Computed values

Crystal  Symmetry  Functional  Resistivity rise at 300 K [% per K]  Resistivity at 77 K [μΩ cm]  Resistivity of 8nm wire along best of three axes at 300 K [μΩ cm]  Current weighted mean free path at 300 K [nm]  Drude lifetime at 300 K [fs]  Electronic thermal conductivity by Wiedemann Franz at 300 K [W/(m K)]
Nb3Si2  P4/mbm  DFT (r2SCAN)  0.38  5.8  49  3.2  6.5  16
Sc2MgGe2  P4/mbm  DFT (r2SCAN)  0.38  3.6  37  10  21  24
ScTe4  P4/mcc  PBEsol with spin–orbit coupling  0.35  10  57  5.7  9.7  14
Ca3Ni4Si4  I-43m  DFT (r2SCAN)  0.39  4.4  49  5.2  13  20